First-principles data

Be2Re (space group P63/mmc), (10-10) surface, 11.3 Å film; r2SCAN; E_surf: 3.89 J/m²
IrPt3 (space group P4/nmm), (100) slab, slab thickness = 8.2 Å; PBEsol; E_surf: 2.57 J/m²
La3Cu (space group Pnma), (100) slab, slab thickness = 7.0 Å; HSE06 (remark: doubtful: it includes the strain energy of another functional's geometry); E_surf: 0.80 J/m²
PdNiIn2Bi (space group P3m1), (11-20) slab, slab thickness = 4.5 Å; HSE06 (remark: doubtful: it includes the strain energy of another functional's geometry); E_surf: 0.64 J/m²
SrPtZn (space group P-6m2), (11-20) slab, slab thickness = 10.8 Å; r²SCAN+rVV10; E_surf: 1.11 J/m²
Hf2ZnC (space group R-3m), (11-20) slab, slab thickness = 8.1 Å; r2SCAN; E_surf: 2.42 J/m²
Pb2RuBiO6 (space group P21/c), (001) surface, 12.5 Å film; r²SCAN+rVV10 (remark: not the ground state; doubtful: it includes the strain energy of another functional's geometry); E_surf: 0.77 J/m²
CoPt2Cu (space group R-3m), (11-20) slab, slab thickness = 13.4 Å; EAM (force field); E_surf: 2.63 J/m²